First-principles data

Q: What does scalar-relativistic Hartree-Fock give for an isolated neutral He–Au atom pair (lowest electronic state found, head-on collision, by centre-of-mass energy) (remark: not checked against measurements)?
A: The closest-approach distance at 1000 eV is 0.3054 Å and the closest-approach distance at 3000 eV is 0.1863 Å.